We ran BLYP on cubic Laves phase Ru2La and found that its μ_spin(La) is 0.00 μ_B and its μ_spin(Ru) is 0.00 μ_B.
When tetragonal La5Si3 in I4/mcm, No. 140 is calculated with revTPSS, the μ_spin(La) is 0.00 μ_B.